Computed values

[HSE06-D3(BJ)//r2SCAN+rVV10 with a ωB97M-V cluster correction] H-covered Si(100)-(2×1) at 1 ML (one H per dimer atom), reaction Si-H* + MoCl5 → Si-MoCl4* + HCl (ligand exchange on a hydrogen-ended surface), A = 1.18 nm² per surface cell (remark: not checked against measurements): energy of adsorption before reaction, with negative values for bound states = -0.86 eV, reaction energy from separated reactants to separated products = -0.72 eV, ΔE_rxn from the separated reactants to the adsorbed products, prior to desorption = -0.98 eV, product desorption energy = 0.26 eV
[PBEsol on HSE06 geometries] zincblende Si0.5Ge0.5 (space group F-43m), interstitial carbon atom, an ordered alloy, charge -1, spin 1/2, about Cs symmetry, nucleus: Ge with 1 C at 1.88 Å and 2 Si at 2.32 Å, with the most spin (remark: the isotropic part lacks core polarization): isotropic ⁷³Ge hyperfine constant = -29.8 MHz, uniaxial part (A∥ − A_iso)/2 of the Ge-73 hyperfine tensor = -16.0 MHz
[HSE06 on r2SCAN+rVV10 geometries] 2H-WS2 (space group P63/mmc) with N replacing 2.08% of the S atoms (7.7×10²⁰ cm⁻³), bulk layered compound, periodic impurities in the neutral charge state, lattice vectors from r2SCAN+rVV10 before doping, SOC off (remark: not checked against measurements; its carriers are neither clearly free nor bound): shift on doping of the fourth-lowest level into which the conduction band edge splits = 0.229 eV, spectral weight of the fourth-lowest level into which the conduction band edge splits = 10 %
[scalar-relativistic PBE0] neutral F atom interacting with a neutral Ti atom in vacuum, lowest state found, E(AB) − E(A) − E(B) (remark: not checked against measurements): interatomic potential at 0.125 Å = 9886.5 eV, interatomic potential at 0.15 Å = 7221.7 eV, interatomic potential at 0.2 Å = 4164.6 eV, interatomic potential at 0.25 Å = 2591.3 eV, interatomic potential at 0.3 Å = 1721.3 eV, interatomic potential at 0.35 Å = 1208.8 eV
[r2SCAN ΔSCF on r2SCAN+rVV10 geometries] (0001) surface of α-quartz (SiO2) with 9.7 geminal silanol groups per nm², Hf atom (bonded to 4 I, and to O of the surface) of intact adsorbed HfI4, coverage 0.70 × 10¹⁴ cm⁻² (remark: its lab check passed, but had no case like this; its calibration, in a metal, may not carry over; less sure for a transition metal in a compound): Hf 4f7/2 core-level binding energy (CLBE, from the surface's pre-adsorption vacuum level, aligned to one measured peak) = 22.60 eV
[DD-RSH-CAM] 4H-carborundum, interstitial nickel atom (remark: a lower state may be missing; this method missed its lab check on levels): zero-phonon energy for electron capture at a centre of charge +1 = 1.67 eV, reorganisation energy λ for electron capture by a centre of charge +1 = 0.40 eV, mean energy of the phonons coupled to electron capture by a center of charge +1 = 85 meV, lower bound on the Huang–Rhys factor S for electron capture in charge state +1 = 4.7, classical nonradiative multiphonon (NMP) barrier for electron capture in charge state +1 = 1.01 eV, vertical emission energy for radiative electron capture by the +1 state = 1.27 eV
[r2SCAN-D4/SMD//B3LYP-D4] acid-assisted Si–Cl hydrolysis of SiCl2(OH)-Cl in water (acid: H3O⁺), explicit solvation by 3 further H2O, 1 mol dm⁻³ etchant, by an associative mechanism (remark: this method missed its lab check; probably too high, as the hydronium must stay beside the bond): Gibbs free energy of the reactant complex relative to the separated reactants at 25 °C = 26.7 kJ/mol, Gibbs free energy change at 25 °C from the separated reactants to transition state 1 (Si-O bond-forming step) = 70.4 kJ/mol, Gibbs energy change from the separated reactants to the first intermediate (adduct) at 25 °C = 66.8 kJ/mol, second-intermediate free energy referenced to the free reactants (adduct, 25 °C) = 57.6 kJ/mol, TS3 free energy vs. free reactants (Si-Cl bond rupture, 25 °C) = 63.5 kJ/mol, free energy of the product complex with respect to the isolated reactants at 25 °C = 18.2 kJ/mol
[transition-state theory on rev-vdW-DF2//r2SCAN+rVV10] bare Mo(110) slab, reaction Hf(NMe2)4 → Hf(NMe2)3* + NMe2* (Hf(NMe2)4 = tetrakis(dimethylamido)hafnium) at a full inhibitor layer of (dimethylamino)trimethylsilane (bound by SiMe3(NMe2) → SiC5H14N* + ½ H2; 2.0 per nm²), supercell area 1.54 nm², p_gas = 10 Pa (remark: not checked against measurements; the inhibitors move aside, over an unknown barrier; with estimated vibrations): lg(k/s⁻¹) for the reaction starting from the adsorbed state, 250 °C = -4.5
[PBEsol] a single Ir adatom at an A step (with a square microfacet), with Ni in every second site of its edge, of Ir(111) (remark: the same calculation in r2SCAN+rVV10 missed its lab check on barriers; the adatom is metastable, as it's lower once it enters or rearranges the surface; the added element's arrangement is assumed): upper-terrace surface diffusion activation energy, hop mechanism = 0.556 eV, diffusion barrier for hopping along the lower step edge = 1.438 eV, downhill hopping barrier across the step, from the upper edge = 0.878 eV, excess energy of the hop-down transition state over the terrace-hop transition state = 0.269 eV, step-descent barrier by exchange, from the upper step edge = 0.201 eV, Ehrlich–Schwoebel barrier for exchange (step-descent saddle energy minus terrace saddle energy) = -0.409 eV
[HSE06 (relaxed in HSE06) + transition-state theory with r2SCAN prefactors] V_O in a-Ga-Zn-O (Ga:Zn = 1:5), 150-atom cell, configuration 6 (remark: a learned potential made the glass; not checked against measurements; corrected for the glass's own relaxation): log₁₀(D / cm² s⁻¹) at 100 °C for E_F = E_CBM, including trapping at q = 0 = -18.6, log₁₀(D / cm² s⁻¹) at 200 °C for E_F = E_CBM, including trapping at q = 0 = -15.0, log₁₀(D / cm² s⁻¹) at 300 °C for E_F = E_CBM, including trapping at q = 0 = -12.6, log₁₀(D / cm² s⁻¹) at 400 °C for E_F = E_CBM, including trapping at q = 0 = -11.0
[PBE0-D3(BJ)/SMD//B3LYP-D4] HF attack on GeF3-H with Ge–H cleavage in water, explicit solvation by 3 further H2O, 1 mol dm⁻³ etchant, by an associative mechanism (remark: this method missed its lab check; the change with temperature is unreliable; ωB97M-V's barriers for Ge and SiGe are far above those from measured etch rates): base-10 logarithm of the per-bond Eyring rate in s⁻¹ at 80 °C and an etchant concentration of 1 mol L⁻¹ = -1.3
[r2SCAN+rVV10] t-BaTiO3(001) (space group P4mm) between TiN(001) electrodes in short circuit, 16 cation planes thick, ending in TiO2 below and BaO above, rock-salt TiN strained to fit the film, abrupt single-domain model (remark: not checked against measurements; the electrode is strained by up to 6.1%): net energy change on reversing the polarization from down to up = 1.01 J/m²
[HISS] N_O point defect close to the interface of amorphous HfO2 on amorphous InGaZn4O7, distance from interface 1 into the amorphous InGaZn4O7: 0.5 Å (remark: one site in one model; the same calculation in HSE06 missed its lab check): E(+1/-1) − E_V, with E_V of amorphous InGaZn4O7 = 2.20 eV
[r2SCAN] tetragonal SrPd2Ge2 (space group I4/mmm), relaxed using the r2SCAN functional: specific Sharvin conductance, (001) plane = 0.614 ×10¹⁵ S/m², specific Sharvin conductance, (100) plane = 0.684 ×10¹⁵ S/m², specific Sharvin conductance, (110) plane = 0.657 ×10¹⁵ S/m², specific Sharvin conductance, (101) plane = 0.686 ×10¹⁵ S/m², specific Sharvin conductance, (111) plane = 0.670 ×10¹⁵ S/m²
[scalar-relativistic PBE0] neutral B atom interacting with a neutral Ne atom in vacuum, lowest state found, E(AB) − E(A) − E(B) (remark: not checked against measurements): interatomic potential at 0.6 Å = 87.23 eV, interatomic potential at 0.7 Å = 48.60 eV, interatomic potential at 0.8 Å = 27.75 eV, interatomic potential at 0.9 Å = 16.40 eV, interatomic potential at 1 Å = 10.13 eV, interatomic potential at 1.1 Å = 6.589 eV
[r2SCAN+rVV10] SiMe3(OMe) adsorbed on bare NiAl(110), non-dissociative adsorption, θ = 1.08 nm⁻²: d_min(O_ads-Al_surf) = 2.08 Å, largest change in d(Si–O) from the free to the adsorbed molecule = 0.074 Å, largest change in d(C–O) from the free to the adsorbed molecule = 0.040 Å, largest change in d(Si–C) from the free to the adsorbed molecule = -0.021 Å
[rev-vdW-DF2 with HSE06 band edges] α-arsenic(III) telluride, hydrogen-for-tellurium substitution, at the 4i position with 3 As nearest neighbours, average bond length 2.80 Å, with elemental reservoirs (remark: a lower state may be missing; not checked against measurements): formation energy (E_F = E_g/2) = 0.99 eV, most stable charge state with the Fermi level at midgap = 1 e
[r2SCAN+rVV10] pseudomorphic W on single-layer WS2: lower principal lattice-mismatch strain referenced to the film material's bcc (110) plane (positive in tension) = 0.3 %, maximum principal misfit strain against its own bcc (110) plane (positive in tension) = 22.8 %, pseudomorphic biaxial strain against an fcc (111) layer at unchanged atomic volume (positive if stretched) = 12.5 %
[r2SCAN + a Boltzmann size-effect model] NbRh3 (space group Pm-3m), (110) top surface, current in that plane and perpendicular to [001], single crystal with fully diffuse surfaces (remark: not checked against measurements; its bulk resistivity comes from a calculation that missed its lab check): resistivity of a 5 nm wide square wire at 295 K = 27.8 μΩ-cm, resistivity of a 10 nm wide square wire at 295 K = 18.3 μΩ-cm, resistivity of a 20 nm wide square wire at 295 K = 13.3 μΩ-cm
[r2SCAN-D4//ωB97X-D3(BJ)] gas-phase DEA channel Mo(C6H6)(CO) + e⁻ → Mo(C6H6)⁻ + CO (remark: not checked against measurements): 0 K thermochemical threshold energy = 1.83 eV
[r2SCAN] monoclinic Al8Mo3 (space group C2/m), Al-Mo divacancy, unit cell angle β = 101° (remark: not checked against measurements; uses lower magnetic states in which it wasn't relaxed): association energy (Al vacancy and Mo vacancy, positive means attraction) = 0.87 eV
[r2SCAN+rVV10] threefold-coordinated Ga atom with one dangling bond and three N neighbours, near the interface between Si3N4 and the polar faces of GaN, 0.6 Å into the GaN from interface 1, the Ga face, (0001), of GaN against Si3N4, total charge 0, reaction: among the atoms of Ga-H + HF, a step that breaks Ga-H, Ga-F, Si-F and N-H and forms Ga-F and H-H (remark: one path at one site in one model; a more direct path may be much lower; not checked against measurements): forward activation energy = 1.53 eV, E_a,rev = 1.07 eV
[r2SCAN+rVV10] In3AlAs4 (space group P-43m), Ni on In's site, an ordered alloy: Bader charge of the Ni atom in charge state 0 = 0.39 e, Bader charge of the Ni atom in charge state -1 = 0.40 e
[LC-ωPBE-D3(BJ)/SMD//B3LYP-D4] HF2⁻ attack on a B(OH)2-OB(OH)2 cluster representing B2O3 with B–O bond rupture in aqueous medium, explicit solvation by 3 further H2O, 1 mol dm⁻³ etchant, by an associative mechanism (remark: this method missed its lab check; the change with temperature is unreliable): base-10 logarithm of the per-bond Eyring rate in s⁻¹ at 80 °C and an etchant concentration of 1 mol L⁻¹ = 3.5